Relaxed structures from a DFT study of an adlayer of N(CH3)2 on Al/Cu-terminated η2-CuAl(001) (axes b < c < a)

They can include metastable forms and reference structures, such as a clean host or a free molecule. Learned potentials proposed many of the starting structures, and made any amorphous part.

A slab (Al60C8Cu55H24N4), relaxed in rev-vdW-DF2 with the first 80 atoms held:
151
Lattice="11.861 0 0 -5.7262 10.3872 0 0 0 30" pbc="T T F"
Al 3.222 1.439 6
Cu 5.719 1.651 6.026
Al -0.295 3.516 6
Cu 2.202 3.728 6.026
Al 8.048 5.594 6
Cu -1.315 5.806 6.026
Al 4.531 7.671 6
Cu 7.028 7.883 6.026
Al 1.013 9.749 6
Cu 3.511 9.961 6.026
Al 8.217 1.863 6.053
Al 4.699 3.94 6.053
Al 1.182 6.018 6.053
Al -2.335 8.095 6.053
Al 6.008 10.173 6.053
Cu 1.074 1.818 7.314
Cu 9.417 3.895 7.314
Cu 5.9 5.973 7.314
Cu 2.382 8.05 7.314
Cu -1.135 10.128 7.314
Cu 10.333 1.429 7.399
Cu 6.815 3.507 7.399
Cu 3.298 5.584 7.399
Cu -0.219 7.662 7.399
Cu -3.737 9.739 7.399
Al 5.745 1.694 8.638
Al 2.228 3.772 8.638
Al -1.29 5.849 8.638
Al 7.054 7.926 8.638
Al 3.536 10.004 8.638
Al 2.954 0.985 8.86
Al -0.563 3.063 8.86
Al 7.78 5.14 8.86
Al 4.263 7.217 8.86
Al 0.745 9.295 8.86
Al 0.163 0.276 9.083
Al 8.507 2.353 9.083
Al 4.989 4.431 9.083
Al 1.472 6.508 9.083
Al -2.046 8.586 9.083
Cu 7.436 0.541 10.321
Cu 3.919 2.618 10.321
Cu 0.401 4.696 10.321
Cu -3.116 6.773 10.321
Cu 5.227 8.851 10.321
Cu 4.834 0.152 10.406
Cu 1.317 2.229 10.406
Cu -2.201 4.307 10.406
Cu 6.143 6.384 10.406
Cu 2.625 8.462 10.406
Al 9.552 0.107 11.668
Cu 0.189 0.319 11.694
Al 2.686 0.531 11.72
Al 6.035 2.185 11.668
Cu 8.532 2.397 11.694
Al -0.832 2.608 11.72
Al 2.517 4.262 11.668
Cu 5.015 4.474 11.694
Al 7.512 4.686 11.72
Al -1 6.34 11.668
Cu 1.497 6.551 11.694
Al 3.995 6.763 11.72
Al -4.518 8.417 11.668
Cu -2.02 8.629 11.694
Al 0.477 8.841 11.72
Cu 7.404 0.486 12.982
Cu 3.886 2.564 12.982
Cu 0.369 4.641 12.982
Cu -3.148 6.718 12.982
Cu 5.195 8.796 12.982
Cu 4.802 0.097 13.067
Cu 1.284 2.175 13.067
Cu -2.233 4.252 13.067
Cu 6.111 6.33 13.067
Cu 2.593 8.407 13.067
Al 0.214 0.362 14.305
Al 8.557 2.44 14.305
Al 5.04 4.517 14.305
Al 1.523 6.595 14.305
Al -1.995 8.672 14.305
Al 2.258 3.896 14.476
Al 7.083 8.05 14.484
Al 5.766 1.634 14.647
Al 7.772 5.176 14.644
Al -1.239 5.849 14.564
Al 3.567 10.053 14.61
Al 2.917 1.004 14.747
Al 4.321 7.223 14.744
Al 0.803 9.347 14.741
Al -0.522 3.084 14.75
Cu 6.751 3.403 15.934
Cu -2.933 7.105 15.936
Cu 4.138 2.963 15.991
Cu -0.33 7.58 15.957
Cu 10.308 1.266 16.134
Cu 3.233 5.395 16.114
Cu 0.657 5.197 16.248
Cu 5.459 9.281 16.203
Cu -3.814 9.556 16.151
Cu 7.702 1.001 16.263
Al 1.88 7.435 16.944
Al 8.98 3.117 17.042
Al 1.981 3.154 17.067
Cu 7.857 5.264 17.121
Cu 0.262 9.849 17.139
Cu 3.509 0.789 17.187
Cu -0.444 3.257 17.248
Cu 4.298 7.32 17.241
Al 6.741 7.421 17.156
Al 5.323 4.856 17.45
Al -1.488 5.703 17.511
Al 0.599 0.805 17.58
Al -1.873 8.654 17.607
Al 3.322 9.728 17.626
Al 5.686 1.939 17.695
N 5.423 3.513 19.013
N -1.587 7.136 18.993
H 0.499 7.564 19.127
H 3.338 3.12 19.238
N 0.689 0.626 19.404
H 8.765 1.66 19.423
H 7.485 3.92 19.367
H -3.622 6.69 19.441
H -4.691 8.942 19.399
N 3.241 9.954 19.443
H 0.379 2.679 19.777
C -0.347 7.31 19.783
H 3.467 7.895 19.84
C 4.209 3.398 19.851
C 6.545 3.817 19.931
C -2.667 6.847 19.965
C 8.644 0.803 20.107
C -4.833 9.774 20.108
C 0.523 1.731 20.324
H -0.099 6.384 20.331
H 3.99 4.358 20.353
C 3.228 8.836 20.364
H 7.594 0.817 20.482
H 6.361 4.769 20.464
H -2.436 5.929 20.537
H -0.46 8.131 20.514
H 4.336 2.618 20.622
H 6.663 3.017 20.682
H -2.783 7.68 20.68
H 6.164 9.511 20.755
H -3.935 9.818 20.764
H 2.237 8.713 20.856
H 9.302 0.984 20.981
H -0.358 1.593 20.984
H 1.409 1.847 20.986
H 3.974 8.966 21.175

A slab (Al60C8Cu55H24N4), relaxed in rev-vdW-DF2 with the first 80 atoms held:
151
Lattice="11.861 0 0 -5.7262 10.3872 0 0 0 30" pbc="T T F"
Al 3.222 1.439 6
Cu 5.719 1.651 6.026
Al -0.295 3.516 6
Cu 2.202 3.728 6.026
Al 8.048 5.594 6
Cu -1.315 5.806 6.026
Al 4.531 7.671 6
Cu 7.028 7.883 6.026
Al 1.013 9.749 6
Cu 3.511 9.961 6.026
Al 8.217 1.863 6.053
Al 4.699 3.94 6.053
Al 1.182 6.018 6.053
Al -2.335 8.095 6.053
Al 6.008 10.173 6.053
Cu 1.074 1.818 7.314
Cu 9.417 3.895 7.314
Cu 5.9 5.973 7.314
Cu 2.382 8.05 7.314
Cu -1.135 10.128 7.314
Cu 10.333 1.429 7.399
Cu 6.815 3.507 7.399
Cu 3.298 5.584 7.399
Cu -0.219 7.662 7.399
Cu -3.737 9.739 7.399
Al 5.745 1.694 8.638
Al 2.228 3.772 8.638
Al -1.29 5.849 8.638
Al 7.054 7.926 8.638
Al 3.536 10.004 8.638
Al 2.954 0.985 8.86
Al -0.563 3.063 8.86
Al 7.78 5.14 8.86
Al 4.263 7.217 8.86
Al 0.745 9.295 8.86
Al 0.163 0.276 9.083
Al 8.507 2.353 9.083
Al 4.989 4.431 9.083
Al 1.472 6.508 9.083
Al -2.046 8.586 9.083
Cu 7.436 0.541 10.321
Cu 3.919 2.618 10.321
Cu 0.401 4.696 10.321
Cu -3.116 6.773 10.321
Cu 5.227 8.851 10.321
Cu 4.834 0.152 10.406
Cu 1.317 2.229 10.406
Cu -2.201 4.307 10.406
Cu 6.143 6.384 10.406
Cu 2.625 8.462 10.406
Al 9.552 0.107 11.668
Cu 0.189 0.319 11.694
Al 2.686 0.531 11.72
Al 6.035 2.185 11.668
Cu 8.532 2.397 11.694
Al -0.832 2.608 11.72
Al 2.517 4.262 11.668
Cu 5.015 4.474 11.694
Al 7.512 4.686 11.72
Al -1 6.34 11.668
Cu 1.497 6.551 11.694
Al 3.995 6.763 11.72
Al -4.518 8.417 11.668
Cu -2.02 8.629 11.694
Al 0.477 8.841 11.72
Cu 7.404 0.486 12.982
Cu 3.886 2.564 12.982
Cu 0.369 4.641 12.982
Cu -3.148 6.718 12.982
Cu 5.195 8.796 12.982
Cu 4.802 0.097 13.067
Cu 1.284 2.175 13.067
Cu -2.233 4.252 13.067
Cu 6.111 6.33 13.067
Cu 2.593 8.407 13.067
Al 0.214 0.362 14.305
Al 8.557 2.44 14.305
Al 5.04 4.517 14.305
Al 1.523 6.595 14.305
Al -1.995 8.672 14.305
Al -1.214 5.973 14.468
Al 2.256 3.848 14.553
Al 7.828 5.145 14.644
Al 7.015 7.958 14.559
Al 3.544 10.015 14.64
Al 2.975 1.028 14.691
Al 5.762 1.638 14.665
Al -0.564 3.135 14.812
Al 4.288 7.222 14.752
Al 0.765 9.335 14.812
Cu 6.732 3.408 15.936
Cu -2.937 7.133 15.939
Cu -3.783 9.587 15.917
Cu 4.133 3.026 16.043
Cu 10.267 1.262 16.105
Cu 0.652 5.139 16.067
Cu 3.225 5.427 16.176
Cu -0.381 7.579 16.198
Cu 5.542 9.258 16.238
Cu 7.665 0.942 16.323
Al 0.754 1.038 16.925
Al 1.977 7.543 16.948
Al 8.917 3.063 17.044
Cu 7.8 5.301 17.097
Al -1.568 5.467 17.137
Cu 3.328 0.985 17.172
Cu 0.123 9.864 17.239
Cu 4.481 7.296 17.271
Cu -0.452 3.247 17.354
Al 2.059 3.382 17.429
Al 5.354 4.859 17.519
Al 7.013 7.625 17.553
Al -2.152 8.889 17.615
Al 5.653 1.935 17.708
Al 3.506 9.759 17.676
H 1.004 5.793 18.892
N 1.041 3.679 19.039
N -3.536 8.278 19.006
N 5.537 3.473 19.064
H -4.592 10.109 19.161
H 7.619 3.88 19.291
H 3.489 3.051 19.442
H -2.648 6.383 19.403
H 9.126 1.734 19.485
N 3.657 10.034 19.484
H 1.009 1.661 19.664
C 0.96 5.003 19.656
C -4.119 9.366 19.818
C 6.72 3.739 19.911
H 3.971 7.982 19.855
C 4.393 3.346 19.989
C -3.054 7.248 19.95
C 0.92 2.669 20.089
C 9.1 0.877 20.179
H 0.01 5.122 20.214
H 1.792 5.164 20.371
C 3.734 8.913 20.398
H -3.349 9.877 20.424
H 4.199 4.303 20.507
H 6.572 4.663 20.5
H -4.897 8.968 20.494
H -0.063 2.744 20.591
H 6.895 2.904 20.611
H 7.983 6.887 20.592
H -2.261 7.658 20.601
H 8.1 0.868 20.669
H 4.591 2.572 20.754
H 1.702 2.785 20.867
H 2.781 8.75 20.948
H 9.849 1.074 20.976
H 4.526 9.069 21.162

A slab (Al60C10Cu55H30N5), relaxed in rev-vdW-DF2 with the first 80 atoms held:
160
Lattice="11.861 0 0 -5.7262 10.3872 0 0 0 30" pbc="T T F"
Al 3.222 1.439 6
Cu 5.719 1.651 6.026
Al -0.295 3.516 6
Cu 2.202 3.728 6.026
Al 8.048 5.594 6
Cu -1.315 5.806 6.026
Al 4.531 7.671 6
Cu 7.028 7.883 6.026
Al 1.013 9.749 6
Cu 3.511 9.961 6.026
Al 8.217 1.863 6.053
Al 4.699 3.94 6.053
Al 1.182 6.018 6.053
Al -2.335 8.095 6.053
Al 6.008 10.173 6.053
Cu 1.074 1.818 7.314
Cu 9.417 3.895 7.314
Cu 5.9 5.973 7.314
Cu 2.382 8.05 7.314
Cu -1.135 10.128 7.314
Cu 10.333 1.429 7.399
Cu 6.815 3.507 7.399
Cu 3.298 5.584 7.399
Cu -0.219 7.662 7.399
Cu -3.737 9.739 7.399
Al 5.745 1.694 8.638
Al 2.228 3.772 8.638
Al -1.29 5.849 8.638
Al 7.054 7.926 8.638
Al 3.536 10.004 8.638
Al 2.954 0.985 8.86
Al -0.563 3.063 8.86
Al 7.78 5.14 8.86
Al 4.263 7.217 8.86
Al 0.745 9.295 8.86
Al 0.163 0.276 9.083
Al 8.507 2.353 9.083
Al 4.989 4.431 9.083
Al 1.472 6.508 9.083
Al -2.046 8.586 9.083
Cu 7.436 0.541 10.321
Cu 3.919 2.618 10.321
Cu 0.401 4.696 10.321
Cu -3.116 6.773 10.321
Cu 5.227 8.851 10.321
Cu 4.834 0.152 10.406
Cu 1.317 2.229 10.406
Cu -2.201 4.307 10.406
Cu 6.143 6.384 10.406
Cu 2.625 8.462 10.406
Al 9.552 0.107 11.668
Cu 0.189 0.319 11.694
Al 2.686 0.531 11.72
Al 6.035 2.185 11.668
Cu 8.532 2.397 11.694
Al -0.832 2.608 11.72
Al 2.517 4.262 11.668
Cu 5.015 4.474 11.694
Al 7.512 4.686 11.72
Al -1 6.34 11.668
Cu 1.497 6.551 11.694
Al 3.995 6.763 11.72
Al -4.518 8.417 11.668
Cu -2.02 8.629 11.694
Al 0.477 8.841 11.72
Cu 7.404 0.486 12.982
Cu 3.886 2.564 12.982
Cu 0.369 4.641 12.982
Cu -3.148 6.718 12.982
Cu 5.195 8.796 12.982
Cu 4.802 0.097 13.067
Cu 1.284 2.175 13.067
Cu -2.233 4.252 13.067
Cu 6.111 6.33 13.067
Cu 2.593 8.407 13.067
Al 0.214 0.362 14.305
Al 8.557 2.44 14.305
Al 5.04 4.517 14.305
Al 1.523 6.595 14.305
Al -1.995 8.672 14.305
Al 5.761 1.725 14.603
Al 2.243 3.803 14.603
Al -1.274 5.88 14.603
Al 7.07 7.958 14.603
Al 3.552 10.035 14.603
Al 2.974 1.016 14.703
Al -0.544 3.094 14.702
Al 7.8 5.171 14.703
Al 4.282 7.249 14.702
Al 0.765 9.326 14.703
Cu 10.241 1.31 16.051
Cu 6.724 3.387 16.051
Cu 3.207 5.465 16.051
Cu -0.311 7.542 16.051
Cu -3.828 9.619 16.051
Cu 7.7 1.014 16.178
Cu 4.183 3.091 16.177
Cu 0.666 5.169 16.178
Cu -2.852 7.246 16.177
Cu 5.492 9.324 16.178
Al 0.616 1.093 17.054
Al 8.959 3.17 17.054
Al 5.442 5.247 17.054
Al 1.925 7.325 17.054
Al -1.593 9.402 17.054
Cu 3.047 1.205 17.161
Cu -0.471 3.283 17.161
Cu 7.873 5.36 17.161
Cu 4.355 7.437 17.16
Cu 0.838 9.515 17.161
Al 5.58 1.472 17.631
Al 2.063 3.55 17.632
Al -1.455 5.627 17.631
Al 6.889 7.705 17.632
Al 3.371 9.782 17.632
H 9.051 1.834 19.344
H 5.53 3.911 19.344
H 2.015 5.989 19.345
H -1.505 8.066 19.344
H -5.02 10.144 19.344
N 5.685 1.812 19.429
N 2.169 3.889 19.429
N -1.349 5.966 19.429
N 6.995 8.043 19.429
N 3.478 10.121 19.429
H 2.103 1.837 19.909
H -1.413 3.914 19.909
H 6.929 5.992 19.909
H 3.412 8.069 19.909
H -0.105 10.147 19.909
C 9.381 1.033 20.031
C 5.861 3.111 20.03
C 2.346 5.188 20.031
C -1.173 7.266 20.03
C -4.69 9.343 20.031
H 10.44 1.248 20.297
H 6.921 3.327 20.295
H 3.405 5.403 20.296
H -0.114 7.482 20.295
H -3.631 9.558 20.297
C 5.718 0.739 20.405
C 2.201 2.816 20.405
C -1.316 4.894 20.405
C 7.026 6.971 20.405
C 3.509 9.048 20.405
H 6.666 0.722 20.978
H 8.785 1.134 20.96
H 3.149 2.798 20.978
H 5.267 3.212 20.96
H -0.368 4.877 20.978
H 1.751 5.288 20.961
H 7.974 6.953 20.978
H -1.767 7.366 20.96
H 4.457 9.03 20.978
H 6.575 9.444 20.96
H 4.892 0.838 21.14
H 1.374 2.914 21.14
H -2.142 4.992 21.14
H 6.2 7.069 21.14
H 2.683 9.147 21.14

A slab (Al60C10Cu55H30N5), relaxed in rev-vdW-DF2 with the first 80 atoms held:
160
Lattice="11.861 0 0 -5.7262 10.3872 0 0 0 30" pbc="T T F"
Al 3.222 1.439 6
Cu 5.719 1.651 6.026
Al -0.295 3.516 6
Cu 2.202 3.728 6.026
Al 8.048 5.594 6
Cu -1.315 5.806 6.026
Al 4.531 7.671 6
Cu 7.028 7.883 6.026
Al 1.013 9.749 6
Cu 3.511 9.961 6.026
Al 8.217 1.863 6.053
Al 4.699 3.94 6.053
Al 1.182 6.018 6.053
Al -2.335 8.095 6.053
Al 6.008 10.173 6.053
Cu 1.074 1.818 7.314
Cu 9.417 3.895 7.314
Cu 5.9 5.973 7.314
Cu 2.382 8.05 7.314
Cu -1.135 10.128 7.314
Cu 10.333 1.429 7.399
Cu 6.815 3.507 7.399
Cu 3.298 5.584 7.399
Cu -0.219 7.662 7.399
Cu -3.737 9.739 7.399
Al 5.745 1.694 8.638
Al 2.228 3.772 8.638
Al -1.29 5.849 8.638
Al 7.054 7.926 8.638
Al 3.536 10.004 8.638
Al 2.954 0.985 8.86
Al -0.563 3.063 8.86
Al 7.78 5.14 8.86
Al 4.263 7.217 8.86
Al 0.745 9.295 8.86
Al 0.163 0.276 9.083
Al 8.507 2.353 9.083
Al 4.989 4.431 9.083
Al 1.472 6.508 9.083
Al -2.046 8.586 9.083
Cu 7.436 0.541 10.321
Cu 3.919 2.618 10.321
Cu 0.401 4.696 10.321
Cu -3.116 6.773 10.321
Cu 5.227 8.851 10.321
Cu 4.834 0.152 10.406
Cu 1.317 2.229 10.406
Cu -2.201 4.307 10.406
Cu 6.143 6.384 10.406
Cu 2.625 8.462 10.406
Al 9.552 0.107 11.668
Cu 0.189 0.319 11.694
Al 2.686 0.531 11.72
Al 6.035 2.185 11.668
Cu 8.532 2.397 11.694
Al -0.832 2.608 11.72
Al 2.517 4.262 11.668
Cu 5.015 4.474 11.694
Al 7.512 4.686 11.72
Al -1 6.34 11.668
Cu 1.497 6.551 11.694
Al 3.995 6.763 11.72
Al -4.518 8.417 11.668
Cu -2.02 8.629 11.694
Al 0.477 8.841 11.72
Cu 7.404 0.486 12.982
Cu 3.886 2.564 12.982
Cu 0.369 4.641 12.982
Cu -3.148 6.718 12.982
Cu 5.195 8.796 12.982
Cu 4.802 0.097 13.067
Cu 1.284 2.175 13.067
Cu -2.233 4.252 13.067
Cu 6.111 6.33 13.067
Cu 2.593 8.407 13.067
Al 0.214 0.362 14.305
Al 8.557 2.44 14.305
Al 5.04 4.517 14.305
Al 1.523 6.595 14.305
Al -1.995 8.672 14.305
Al 5.812 1.835 14.454
Al 2.329 3.872 14.487
Al 7.135 8.017 14.46
Al -1.337 5.878 14.584
Al 3.535 9.926 14.649
Al -0.54 3.032 14.651
Al 0.712 9.346 14.687
Al 3.004 1.053 14.825
Al 7.768 5.198 14.765
Al 4.303 7.227 14.847
Cu 0.597 5.028 15.923
Cu 7.673 0.898 15.988
Cu 10.207 1.25 16.031
Cu -0.326 7.533 15.971
Cu -3.793 9.563 16.019
Cu 6.747 3.357 16.128
Cu 5.461 9.224 16.094
Cu 4.198 3.047 16.206
Cu 3.178 5.453 16.226
Cu -2.828 7.189 16.277
Al 0.545 0.937 17.027
Al 5.495 1.11 17.021
Al 6.638 7.274 17.029
Cu -0.536 3.187 17.09
Al 1.953 3.323 17.137
Cu 0.951 9.313 17.172
Cu 7.994 5.201 17.27
Cu 2.998 1.068 17.385
Al 8.867 2.87 17.445
Cu 3.988 7.56 17.396
Al -1.648 9.192 17.4
Al -1.28 5.542 17.557
Al 1.435 6.842 17.553
Al 5.309 4.927 17.665
Al 3.158 10.321 17.95
N 0.108 6.104 19.003
H -4.068 8.783 18.997
H 5.869 9.604 18.997
N 8.776 1.667 19.062
N 3.875 8.922 19.081
N -2.258 9.842 19.098
H 6.662 1.878 19.188
H 0.949 4.156 19.255
H -0.712 8.025 19.393
H 10.868 1.722 19.48
H 3.567 3.398 19.523
N 5.199 4.734 19.495
H 5.25 0.429 19.665
H 1.937 8.372 19.726
C 5.193 9.1 19.7
C -3.413 9.243 19.748
C 7.541 1.865 19.848
C 0.598 5.007 19.859
H 6.843 6.003 19.871
C -0.442 7.11 19.933
C 9.907 1.887 19.99
H 5.641 8.127 19.965
C 4.334 0.029 20.119
C 2.961 8.425 20.123
C 4.247 3.92 20.214
H -3.991 9.998 20.316
H 7.571 2.839 20.367
H 9.898 2.925 20.372
C 6.102 5.393 20.413
H -1.346 6.718 20.437
H -0.206 4.633 20.52
H 1.434 5.353 20.494
H 3.266 7.418 20.468
H -3.109 8.45 20.464
H 7.41 1.069 20.604
H 5.136 9.703 20.626
H 3.821 0.848 20.657
H 0.289 7.371 20.718
H 4.754 3.144 20.83
H 9.836 1.208 20.858
H 3.631 4.524 20.918
H -1.092 9.662 20.877
H 6.666 4.664 21.036
H 2.951 9.096 21.006
H 5.559 6.054 21.125

A slab (Al60C10Cu55H30N5), relaxed in rev-vdW-DF2 with the first 80 atoms held:
160
Lattice="11.861 0 0 -5.7262 10.3872 0 0 0 30" pbc="T T F"
Al 3.222 1.439 6
Cu 5.719 1.651 6.026
Al -0.295 3.516 6
Cu 2.202 3.728 6.026
Al 8.048 5.594 6
Cu -1.315 5.806 6.026
Al 4.531 7.671 6
Cu 7.028 7.883 6.026
Al 1.013 9.749 6
Cu 3.511 9.961 6.026
Al 8.217 1.863 6.053
Al 4.699 3.94 6.053
Al 1.182 6.018 6.053
Al -2.335 8.095 6.053
Al 6.008 10.173 6.053
Cu 1.074 1.818 7.314
Cu 9.417 3.895 7.314
Cu 5.9 5.973 7.314
Cu 2.382 8.05 7.314
Cu -1.135 10.128 7.314
Cu 10.333 1.429 7.399
Cu 6.815 3.507 7.399
Cu 3.298 5.584 7.399
Cu -0.219 7.662 7.399
Cu -3.737 9.739 7.399
Al 5.745 1.694 8.638
Al 2.228 3.772 8.638
Al -1.29 5.849 8.638
Al 7.054 7.926 8.638
Al 3.536 10.004 8.638
Al 2.954 0.985 8.86
Al -0.563 3.063 8.86
Al 7.78 5.14 8.86
Al 4.263 7.217 8.86
Al 0.745 9.295 8.86
Al 0.163 0.276 9.083
Al 8.507 2.353 9.083
Al 4.989 4.431 9.083
Al 1.472 6.508 9.083
Al -2.046 8.586 9.083
Cu 7.436 0.541 10.321
Cu 3.919 2.618 10.321
Cu 0.401 4.696 10.321
Cu -3.116 6.773 10.321
Cu 5.227 8.851 10.321
Cu 4.834 0.152 10.406
Cu 1.317 2.229 10.406
Cu -2.201 4.307 10.406
Cu 6.143 6.384 10.406
Cu 2.625 8.462 10.406
Al 9.552 0.107 11.668
Cu 0.189 0.319 11.694
Al 2.686 0.531 11.72
Al 6.035 2.185 11.668
Cu 8.532 2.397 11.694
Al -0.832 2.608 11.72
Al 2.517 4.262 11.668
Cu 5.015 4.474 11.694
Al 7.512 4.686 11.72
Al -1 6.34 11.668
Cu 1.497 6.551 11.694
Al 3.995 6.763 11.72
Al -4.518 8.417 11.668
Cu -2.02 8.629 11.694
Al 0.477 8.841 11.72
Cu 7.404 0.486 12.982
Cu 3.886 2.564 12.982
Cu 0.369 4.641 12.982
Cu -3.148 6.718 12.982
Cu 5.195 8.796 12.982
Cu 4.802 0.097 13.067
Cu 1.284 2.175 13.067
Cu -2.233 4.252 13.067
Cu 6.111 6.33 13.067
Cu 2.593 8.407 13.067
Al 0.214 0.362 14.305
Al 8.557 2.44 14.305
Al 5.04 4.517 14.305
Al 1.523 6.595 14.305
Al -1.995 8.672 14.305
Al 5.761 1.725 14.603
Al 2.243 3.803 14.603
Al -1.274 5.88 14.603
Al 7.069 7.957 14.603
Al 3.552 10.035 14.603
Al 2.973 1.016 14.703
Al -0.544 3.094 14.703
Al 7.799 5.171 14.703
Al 4.282 7.248 14.703
Al 0.765 9.326 14.703
Cu 10.24 1.31 16.052
Cu 6.723 3.387 16.052
Cu 3.205 5.464 16.052
Cu -0.312 7.542 16.052
Cu -3.83 9.619 16.052
Cu 7.699 1.014 16.178
Cu 4.182 3.091 16.178
Cu 0.665 5.169 16.178
Cu -2.853 7.246 16.178
Cu 5.491 9.324 16.178
Al 0.614 1.093 17.054
Al 8.958 3.17 17.054
Al 5.44 5.248 17.054
Al 1.923 7.325 17.054
Al -1.594 9.402 17.054
Cu 3.045 1.206 17.161
Cu -0.472 3.283 17.161
Cu 7.871 5.361 17.161
Cu 4.354 7.438 17.161
Cu 0.836 9.515 17.161
Al 5.578 1.472 17.632
Al 2.061 3.549 17.632
Al -1.457 5.627 17.632
Al 6.887 7.705 17.632
Al 3.37 9.782 17.632
H 9.041 1.832 19.345
H 5.524 3.91 19.345
H 2.002 5.987 19.345
H -1.511 8.064 19.345
H -5.034 10.142 19.345
N 5.676 1.809 19.43
N 2.158 3.887 19.43
N -1.359 5.964 19.43
N 6.985 8.042 19.43
N 3.467 10.119 19.43
H 2.09 1.835 19.91
H -1.432 3.913 19.91
H 6.919 5.99 19.91
H 3.395 8.067 19.91
H -0.121 10.145 19.91
C 9.365 1.031 20.034
C 5.849 3.109 20.034
C 2.329 5.186 20.034
C -1.186 7.264 20.034
C -4.706 9.342 20.034
H 10.422 1.245 20.308
H 6.906 3.323 20.307
H 3.386 5.403 20.306
H -0.128 7.478 20.306
H -3.649 9.559 20.306
C 5.702 0.737 20.407
C 2.186 2.814 20.406
C -1.334 4.892 20.407
C 7.013 6.97 20.407
C 3.492 9.046 20.406
H 6.647 0.717 20.984
H 8.762 1.132 20.958
H 3.131 2.796 20.984
H 5.247 3.21 20.958
H -0.388 4.871 20.984
H 1.727 5.286 20.958
H 7.958 6.953 20.984
H -1.787 7.365 20.959
H 4.437 9.026 20.984
H 6.553 9.441 20.958
H 4.873 0.837 21.138
H 1.357 2.913 21.138
H -2.163 4.993 21.138
H 6.184 7.068 21.137
H 2.663 9.146 21.137

A slab (Al60C10Cu55H30N5), relaxed in rev-vdW-DF2 with the first 80 atoms held:
160
Lattice="11.861 0 0 -5.7262 10.3872 0 0 0 30" pbc="T T F"
Al 3.222 1.439 6
Cu 5.719 1.651 6.026
Al -0.295 3.516 6
Cu 2.202 3.728 6.026
Al 8.048 5.594 6
Cu -1.315 5.806 6.026
Al 4.531 7.671 6
Cu 7.028 7.883 6.026
Al 1.013 9.749 6
Cu 3.511 9.961 6.026
Al 8.217 1.863 6.053
Al 4.699 3.94 6.053
Al 1.182 6.018 6.053
Al -2.335 8.095 6.053
Al 6.008 10.173 6.053
Cu 1.074 1.818 7.314
Cu 9.417 3.895 7.314
Cu 5.9 5.973 7.314
Cu 2.382 8.05 7.314
Cu -1.135 10.128 7.314
Cu 10.333 1.429 7.399
Cu 6.815 3.507 7.399
Cu 3.298 5.584 7.399
Cu -0.219 7.662 7.399
Cu -3.737 9.739 7.399
Al 5.745 1.694 8.638
Al 2.228 3.772 8.638
Al -1.29 5.849 8.638
Al 7.054 7.926 8.638
Al 3.536 10.004 8.638
Al 2.954 0.985 8.86
Al -0.563 3.063 8.86
Al 7.78 5.14 8.86
Al 4.263 7.217 8.86
Al 0.745 9.295 8.86
Al 0.163 0.276 9.083
Al 8.507 2.353 9.083
Al 4.989 4.431 9.083
Al 1.472 6.508 9.083
Al -2.046 8.586 9.083
Cu 7.436 0.541 10.321
Cu 3.919 2.618 10.321
Cu 0.401 4.696 10.321
Cu -3.116 6.773 10.321
Cu 5.227 8.851 10.321
Cu 4.834 0.152 10.406
Cu 1.317 2.229 10.406
Cu -2.201 4.307 10.406
Cu 6.143 6.384 10.406
Cu 2.625 8.462 10.406
Al 9.552 0.107 11.668
Cu 0.189 0.319 11.694
Al 2.686 0.531 11.72
Al 6.035 2.185 11.668
Cu 8.532 2.397 11.694
Al -0.832 2.608 11.72
Al 2.517 4.262 11.668
Cu 5.015 4.474 11.694
Al 7.512 4.686 11.72
Al -1 6.34 11.668
Cu 1.497 6.551 11.694
Al 3.995 6.763 11.72
Al -4.518 8.417 11.668
Cu -2.02 8.629 11.694
Al 0.477 8.841 11.72
Cu 7.404 0.486 12.982
Cu 3.886 2.564 12.982
Cu 0.369 4.641 12.982
Cu -3.148 6.718 12.982
Cu 5.195 8.796 12.982
Cu 4.802 0.097 13.067
Cu 1.284 2.175 13.067
Cu -2.233 4.252 13.067
Cu 6.111 6.33 13.067
Cu 2.593 8.407 13.067
Al 0.214 0.362 14.305
Al 8.557 2.44 14.305
Al 5.04 4.517 14.305
Al 1.523 6.595 14.305
Al -1.995 8.672 14.305
Al -1.23 5.945 14.492
Al 5.761 1.704 14.596
Al 2.25 3.842 14.572
Al 7.06 7.96 14.59
Al 3.541 10.018 14.617
Al 2.979 1.034 14.698
Al -0.574 3.104 14.727
Al 7.83 5.167 14.656
Al 4.284 7.225 14.746
Al 0.751 9.387 14.855
Cu 6.736 3.415 15.92
Cu -3.744 9.6 15.986
Cu 10.253 1.244 16.093
Cu 4.124 3.034 16.068
Cu 0.684 5.151 16.133
Cu -2.868 7.207 16.089
Cu -0.346 7.567 16.066
Cu 3.253 5.41 16.17
Cu 5.517 9.263 16.219
Cu 7.643 0.963 16.311
Al 0.745 1.081 16.931
Al 1.966 7.478 16.927
Al 8.927 3.092 16.981
Cu 7.831 5.32 17.091
Cu 3.252 1.037 17.189
Cu -0.468 3.231 17.189
Al -1.523 5.479 17.205
Cu 4.443 7.293 17.262
Cu 0.463 9.656 17.435
Al 2.049 3.432 17.536
Al 5.407 4.831 17.549
Al 6.912 7.598 17.533
Al 5.623 1.859 17.657
Al 3.417 9.736 17.692
Al -2.26 8.957 17.928
H -0.159 7.021 19.017
N 5.702 3.387 19.052
H 7.824 3.673 19.116
N -3.866 8.308 19.073
N -0.741 9.053 19.127
H -4.957 10.135 19.116
H 1.906 5.842 19.208
N 1.597 3.765 19.308
H 9.727 1.681 19.449
N 3.608 9.998 19.503
H 3.675 3.136 19.641
H -2.965 6.444 19.581
C -0.171 7.849 19.74
H 4.387 0.589 19.784
H 1.178 1.76 19.783
C 6.968 3.536 19.796
C -4.569 9.377 19.812
C 1.666 5.059 19.944
H 3.316 7.952 19.931
C 4.654 3.325 20.093
C -3.529 7.259 20.06
H 0.867 8.033 20.068
C 9.624 0.856 20.172
C -0.826 10.083 20.173
C 1.259 2.74 20.272
H 7.156 2.646 20.422
H 0.707 5.317 20.437
C 3.497 8.909 20.449
H 6.428 8.963 20.361
H 6.931 4.421 20.456
H 7.413 6.829 20.501
H -3.9 9.874 20.537
H 0.183 10.376 20.524
H 4.607 4.284 20.641
H -0.745 7.526 20.629
H 10.575 0.801 20.747
H 2.451 5.095 20.732
H 4.879 2.535 20.831
H 0.292 2.958 20.769
H 8.833 1.131 20.903
H -2.925 7.679 20.882
H 2.023 2.654 21.078
H 4.424 8.786 21.052
H -1.394 9.718 21.054
H 2.673 9.073 21.177
